{"formula": "gaseous RuBr(CO)3", "case": "name: bromotricarbonylruthenium", "xc": "binary-encounter-Bethe (BEB) theory on Hartree-Fock orbitals with an ωB97M-V threshold", "remark": "not checked against measurements; Hartree-Fock's electronic state may differ from DFT's", "Maxwellian electron-impact ionization rate coefficient at T_e = 2 eV [m³/s]": 5.8e-16, "Maxwellian electron-impact ionization rate coefficient at T_e = 3 eV [m³/s]": 4e-15, "Maxwellian electron-impact ionization rate coefficient at T_e = 5 eV [m³/s]": 2.3e-14, "Maxwellian electron-impact ionization rate coefficient at T_e = 10 eV [m³/s]": 1.1e-13}
{"formula": "gaseous [(Al(NMe2)3)2]⁺", "case": "doublet, rearranged, cation of: tris(dimethylamido)aluminium dimer", "xc": "ωB97X-D3(BJ)", "zero-point energy E_ZP [eV]": 13.737}
{"formula": "a shorted capacitor of tetragonal (P4mm) PbTiO3 (001) between SrO-ended SrNbO3(001) electrodes", "case": "17 cation planes thick, ending in TiO2, cubic perovskite SrNbO3 strained to fit the film, abrupt single-domain model", "xc": "PBEsol with a finer k-mesh on r2SCAN+rVV10 geometries", "remark": "the same calculation in HSE06 missed its lab check; sensitive to the k-mesh; carriers spilled into the film in r2SCAN+rVV10, so barriers and fields reflect a pinned band edge, not the interface", "electron barrier Φ_e at the interface with negative bound polarization charge [eV]": 0.10, "electron Schottky barrier height with polarization pointing toward the interface [eV]": -0.69, "hole barrier Φ_h at the interface with negative bound polarization charge [eV]": 1.46, "hole Schottky barrier height with polarization pointing toward the interface [eV]": 2.25}
{"formula": "hydroxylated monoclinic ZrO2(-111) with 4.5 bridging OH/nm²", "case": "reaction O-H* + ZrCp(NMe2)3 → O-Zr(C5H5)(NMe2)2* + HNMe2 (first ligand exchange), surface cell area 1.33 nm²", "xc": "r2SCAN+rVV10", "remark": "the saddle covers only part of the step; the saddle may be that of another motion", "Bader charge of the reacting H atom at the transition state [e]": 0.40, "Bader charge of the reacting Zr atom at the transition state [e]": 2.40, "Bader charge of the reacting N atom at the transition state [e]": -1.07}
{"formula": "bare Al(111)", "case": "reaction Mo(CO)6 → Mo(CO)5* + CO* (dissociative adsorption), 1.10 nm² cell", "xc": "RPBE//r2SCAN+rVV10", "remark": "not checked against measurements", "E_ads before reaction (negative = bound) [eV]": 0.19, "energy of the product relative to the separated reactants [eV]": 0.74, "reaction energy at the most stable site found, from separated reactants to product [eV]": 0.58}
{"formula": "Nb2CP MAX phase", "case": "r²SCAN geometry", "xc": "LAK", "⟨v_F⟩ [×10⁵ m/s]": 6.75}
{"formula": "0.5 ML O(3-fold hollow)/Mo(110)-(2×1)", "case": "C atom (in C11H13Hf; bonded to H, 2 C and Hf; one of 10 alike) of reacted HfCp2Me2 (split into C11H13Hf (on O) and CH3 (on Mo)), adsorption density 0.89 nm⁻²", "xc": "r2SCAN ΔSCF on r2SCAN+rVV10 geometries", "remark": "its lab check passed, but had no case like this; other products may be lower", "C 1s BE (vs. E_F, one-point calibration to experiment) [eV]": 284.60}
{"formula": "Cu-for-Sc substitution at the CSL interface of Al3Sc(111) and N-terminated TiN(111)", "case": "most stable site, solute coverage 1 atom per 0.87 nm², 1:4 coincidence cell, 0° rotation, TiN strained -3.4% and -3.4%", "xc": "r2SCAN", "remark": "an idealized interface, with no sites tried inside the TiN", "r_min(Cu–Al) measured from the solute [Å]": 2.60, "r_min(Cu–N) measured from the solute [Å]": 3.50, "q_Bader of the Cu solute [e]": -0.98, "Voronoi volume of the Cu solute [Å^3]": 16.1}